* a-SiO2 with a surface OH coverage of 4.1 per nm², reaction O-[C3H9Si]* + HfCp(NMe2)3 → O-Hf(C5H5)(NMe2)2* + [C3H9Si]NMe2 (HfCp(NMe2)3 = (cyclopentadienyl)tris(dimethylamido)hafnium) at a full inhibitor layer of (dimethylamino)trimethylsilane (bound by SiMe3(NMe2) + H* → SiC3H9* + C2H7N; 2.8 per nm²), less one molecule per cell,, 1.45 nm² surface unit cell, gas-phase pressure of 10 Pa: transition-state theory on ωB97M-V//r2SCAN+rVV10 (remark: not checked against measurements; one patch of a glass that a learned potential made; the slab has a lower form; with estimated vibrations) log k (base 10, k in s⁻¹) for the surface reaction from the adsorbed state at 250 °C -11.7
* amorphous Al2O3 with 7.2 OH per nm², reaction O-[C2H5]* + MoCl5 → O-MoCl4* + [C2H5]Cl at a full inhibitor layer of iodoethane (bound by EtI + H* → C2H5* + HI; 4.5 per nm²), 1.11 nm² cell, gas at 10 Pa: transition-state theory on HSE06-D3(BJ)//r2SCAN+rVV10 (remark: not checked against measurements; from a constrained structure, not a true saddle; one patch of a glass that a learned potential made; the slab has a lower form; with estimated vibrations) log k (base 10, k in s⁻¹) for the surface reaction from the adsorbed state at 400 °C -10.1
* a-HfO2 with a surface OH coverage of 6.7 per nm², reaction HfCl4 → HfCl3* + Cl* at a full inhibitor layer of iodoethane (bound by EtI → C2H5* + I*; 1.7 per nm²), less one molecule per cell,, 1.19 nm² surface unit cell, gas-phase pressure of 10 Pa: transition-state theory on HSE06-D3(BJ)//r2SCAN+rVV10 (remark: not checked against measurements; one patch of a glass that a learned potential made; with estimated vibrations) log k (base 10, k in s⁻¹) for the surface reaction from the adsorbed state at 250 °C -1.1
* amorphous Si3N4 with 4.3 NH2 and 4.3 NH per 100 Å² of surface, reaction N-[C3H7Cl2Si]* + HfCp(NMe2)3 → N-Hf(C5H5)(NMe2)2* + [C3H7Cl2Si]NMe2 (HfCp(NMe2)3 = (cyclopentadienyl)tris(dimethylamido)hafnium) at a full inhibitor layer of trichloro(propyl)silane (bound by Si(nPr)Cl3 + H* → SiC3H7Cl2* + HCl; 2.6 per nm²), less one molecule per cell,, 1.16 nm² surface unit cell, gas-phase pressure of 10 Pa: transition-state theory on optB88-vdW//r2SCAN+rVV10 (remark: not checked against measurements; from a constrained structure, not a true saddle; its edge-sharing tetrahedra may be unusually reactive; one patch of a glass that a learned potential made; the slab has a lower form; with estimated vibrations) log k (base 10, k in s⁻¹) for the surface reaction from the adsorbed state at 250 °C -28.7